S1 Sc2 Se1 Te1, atomically thin sheet / HSE (remark: doubtful: it includes the strain energy of another functional's geometry) / mixing energy relative to isostructural Sc2SeTe2 and Sc2SeS2 sheets: 44.36 meV atom⁻¹
S2 Sc6 Se3 Te4, atomically thin sheet / GGA-PBE (remark: doubtful: it includes the strain energy of another functional's geometry) / mixing energy relative to isostructural Sc2SeTe2 and Sc2SeS2 sheets: 29.76 meV atom⁻¹